Calculated properties

* monoclinic indium gallium zinc oxide (P2/m), Li_{Zn} defect, Ga and Zn ordered in rows, charge 0, spin 1/2, about C1 symmetry, nucleus: Ga with 5 O at 1.87 to 2.12 Å, 1.91 Å from the atom with the most spin: PBEsol on HSE06 geometries (remark: the isotropic part lacks core polarization) isotropic hf interaction constant a of ⁶⁹Ga -68.5 MHz, b(⁶⁹Ga) (axial hf term, A∥ = a + 2b) -0.90 MHz
* wurtzite GaN (P63mc), interstitial H, charge 0, spin 1/2, about C3v symmetry, nucleus: Ga with 4 N at 1.95 to 1.98 Å and 1 H at 2.05 Å, 2.05 Å from the atom with the most spin, mean of 3 alike: HSE (remark: this charge is never the stable one; the isotropic part lacks core polarization) isotropic hf interaction constant a of ⁶⁹Ga -80.0 MHz, b(⁶⁹Ga) (axial hf term, A∥ = a + 2b) 3.68 MHz
* beta-gallium sesquioxide (C2/m), V_{Ga} defect, charge 0, spin 1/2, on the Ga site with 4 O at a mean 1.84 Å, about C1 symmetry, nucleus: Ga with 5 O at 1.88 to 2.10 Å, 3.79 Å from the atom with the most spin: DD-PBE0 on HSE06 geometries (remark: this charge is never the stable one; the isotropic part lacks core polarization) isotropic hf interaction constant a of ⁶⁹Ga -7.46 MHz, b(⁶⁹Ga) (axial hf term, A∥ = a + 2b) 0.72 MHz
* gallium monoarsenide, (V_{As} + H_{i}) complex, charge -1, spin 1/2, about C1 symmetry, nucleus: Ga with 4 As at 2.45 to 2.46 Å, 4.13 Å from the atom with the most spin: PBEsol on HSE06 geometries (remark: this charge is never the stable one; the isotropic part lacks core polarization) isotropic hf interaction constant a of ⁶⁹Ga 146 MHz, b(⁶⁹Ga) (axial hf term, A∥ = a + 2b) 6.20 MHz
* zinc-blende GaP (F-43m), vacancy of Ga, charge -1, spin 1, about C3v symmetry, nucleus: Ga with 4 P at 2.34 to 2.37 Å, 2.34 Å from the atom with the most spin, mean of 3 alike: HSE (remark: the isotropic part lacks core polarization) isotropic hf interaction constant a of ⁶⁹Ga -23.6 MHz, b(⁶⁹Ga) (axial hf term, A∥ = a + 2b) 0.88 MHz
* zinc monoxide, (Ga_{Zn} + V_{Zn}) complex, charge +1, spin 1, about Cs symmetry, nucleus: Ga with 4 O at 1.81 to 1.90 Å, part of the defect, 4.77 Å from the atom with the most spin: PBEsol on HSE06 geometries (remark: the isotropic part lacks core polarization) isotropic hf interaction constant a of ⁶⁹Ga -2.56 MHz, b(⁶⁹Ga) (axial hf term, A∥ = a + 2b) 0.17 MHz
* elemental silicon, (Ga_{Si} + V_{Si}) complex, charge -1, spin 1, about C3v symmetry, nucleus: Ga with 3 Si at 2.39 Å, part of the defect, 3.73 Å from the atom with the most spin: r2SCAN on HSE06 geometries (remark: the isotropic part lacks core polarization; in a test radical the isotropic part was over 25% off the all-electron value) isotropic hf interaction constant a of ⁶⁹Ga -10.1 MHz, b(⁶⁹Ga) (axial hf term, A∥ = a + 2b) -3.23 MHz